Q: What does DFT-HSE06 give for Ca2AuCu (Amm2)?
A: The mean density of states in a window of roughly ±0.2 eV centred on EF is 0.436 states/eV per atom and the Fermi-surface average of vF is 6.180 10⁵ m/s.

Task: estimate the SevenNet-0 (machine-learned potential) result for InAl3P3Sb (P3m1).
Answer: polycrystalline shear modulus in the Voigt-Reuss-Hill approximation 25.73 GPa, VRH-averaged elastic modulus E 68.17 GPa, elastic stiffness constant C11 100.6 GPa, elastic stiffness constant C12 46.92 GPa, elastic stiffness constant C13 43.05 GPa and elastic stiffness constant C33 116.3 GPa